Computed values

With r²SCAN with HSE06 band edges, we obtain for a substitutional S impurity at the As site in cubic BAs (space group F-43m) (remark: such peaks were too low in GaN; this method missed its lab check on levels) a peak emission energy Eem for hole capture at charge 0 (if radiative) of 1.13 eV.
With DD-r²SCAN, we obtain for an interstitial O atom in wurtzite AlN (most stable geometry for each charge state) (remark: not checked against measurements) a relaxation volume (charge state -2, electron reservoir at the VBM) of 10.8 Å^3, a relaxation volume in charge state -2 with the Fermi level at the conduction band minimum of -3.3 Å^3, a sensitivity of the defect formation energy to biaxial tensile strain in the (001) plane, charge state -2, electron chemical potential at the VBM of -409 meV/% and a dE^f/dε under [100] uniaxial tension, charge state -2, EF = EV of -145 meV/%.
Calculations on an O atom (bonded to 1 In, 2 Ga and 1 Zn; 2.87 Å from the defect) at interstitial H (charge -1; as a hydroxyl; nearest metals Zn at 2.3 Å, Zn at 2.4 Å, Ga at 2.7 Å, Zn at 2.7 Å and Ga at 2.7 Å) in In-Ga-Zn oxide (amorphous, 2:2:1 metal atomic ratio) with LAK on r²SCAN geometries (remark: such values missed their lab check; a learned potential made the glass; the structure isn't a minimum in HSE06; metals trap two of the electrons, and in HSE06 such forms are almost never as stable as charge +1) yield a C_Q(¹⁷O) of 4.17 MHz.
With LDA on rescaled PBEsol geometries, we obtain for the (335) surface of CoSi2 (fluorite structure, unreconstructed, terrace ending in a whole Si-Co-Si layer, vicinal to (111), third lowest-energy edge termination in PBEsol at midway chemical potentials, whose least coordinated atom is Co with 4 neighbours, with 1 fewer Si atom per period than the crystal and its terraces would have) (remark: not checked against measurements) a WF of 4.84 eV.
With HSE06 on r²SCAN geometries, we obtain for an O atom (bonded to 4 Zn at 1.93 to 1.98 Å) in amorphous Ga-Zn oxide (Ga:Zn = 1:2) (defect-free, quenched sample 1) (remark: such values missed their lab check; a learned potential made the glass) a C_Q(¹⁷O) of 3.13 MHz.
Calculations on Cl2 adsorbed on the clean Co(0001) surface (coverage 1.19 per nm², reacted: split into 2 × Cl (on Co), 1 Cl-Cl bond opened) with r²SCAN+rVV10 (remark: this method missed its lab check) yield an adsorption energy of the reacted state relative to the gas-phase molecule (negative if exothermic) of -5.26 eV.
With RPBE-D3//r²SCAN+rVV10, we obtain for MoF6 on the bare (110) surface of rutile SnO2 (coverage 0.78 × 10¹⁴ cm⁻², molecular state) (remark: not checked against measurements; the gap nearly closes, so it's sensitive to the cell and method; depends on the slab's thickness; at best metastable, as a reacted form is lower in r2SCAN+rVV10) an adsorption energy (negative if bound) of -0.59 eV.
Calculations on β-Si3N4(0001) with 6.0 NH2 and 6.0 NH per nm², after replacing 6.0 NH2 per nm² by Br (1.50 nm² cell) with rev-vdW-DF2//r²SCAN+rVV10 yield a modification-induced vacuum level shift, measured against the potential deep inside the slab of 2.12 eV.
Calculations on the reaction O-H* + HfCp2Me2 → O-Hf(C5H5)2Me* + CH4 (HfCp2Me2 = bis(cyclopentadienyl)dimethylhafnium) at a full inhibitor layer of trimethoxy(propyl)silane (bound by Si(nPr)(OMe)3 + H* → SiC5H13O2* + CH4O; 2.5 per nm²) on amorphous HfO2 film surface with an areal OH density of 6.7/nm² (1.19 nm² of surface per supercell) with ωB97M-V//r²SCAN+rVV10 (remark: not checked against measurements; from a constrained structure, not a true saddle; one patch of a glass that a learned potential made) yield a saddle-point energy relative to the isolated reactants of 3.19 eV, a ΔE‡ (from the adsorbed state) of 3.98 eV and a ΔETS = ETS(with inhibitor) − ETS(without inhibitor), best site on each surface of 3.52 eV.
Calculations on the gas-phase reaction AlHF2 → AlHF + F with ωB97M(2)//PBE0-D3(BJ) (remark: not checked against measurements) yield a molar enthalpy of reaction at 298 K of 653.7 kJ/mol.
Calculations on the reaction Mo(O)HCl(g) + e⁻ → MoHCl⁻(g) + O(g) with ωB97M-V//ωB97X-D3(BJ) (remark: not checked against measurements) yield a 0 K thermochemical limit for the reaction of 4.77 eV.
Calculations on Hf in place of Zr at the 180° domain wall on (100) in polar orthorhombic (Pca21) Hf0.5Zr0.5O2 (with the tetragonal pattern kept and the polar layers in register, cations ordered in planes that alternate along c, charge 0, defect at (0.5, 0, 0.5) of the non-polar parent's cell, one defect per 51 Å² of wall, wall moving with oxygen staying in its cation tetrahedron) with LDA on r²SCAN+rVV10 geometries (remark: not checked against measurements; depends on the cell's width) yield an intrinsic domain-wall motion barrier (no defect) for the same wall area of 0.293 eV.